{"formula": "cubic CsLiTeO4", "sg": "#216", "xc": "DFT-PBEsol", "remark": "doubtful", "harmonic average of the effective mass of holes over crystal directions [mₑ]": 2.436}